Calculated properties

Fe2RuCo5Ni2 (Cm) by r2SCAN (remark: doubtful: it includes the strain energy of another functional's geometry) => energy of mixing from Fe3Co5Ni2 and Ru3Co5Ni2 in the Cm structure 3.855 meV/atom